Computed values

the reaction CH3CH2OH* → CH3CHOH* + H* on Ir(111) precovered with 3.1 acac per nm², 1.61 nm² cell, acac: acetylacetonate; harmonic transition-state theory on rev-vdW-DF2 (remark: this method missed its lab check on clean surfaces' barriers; the layer has a lower arrangement that the search missed; the search may have missed a lower arrangement of the layer); decadic logarithm of the forward rate coefficient in s⁻¹ at 200 °C 4.8; decadic logarithm of the forward rate coefficient in s⁻¹ at 300 °C 6.3; decadic logarithm of the forward rate coefficient in s⁻¹ at 400 °C 7.3; log10 of the reactive sticking coefficient at 300 °C, neglecting site blocking by the layer -8.0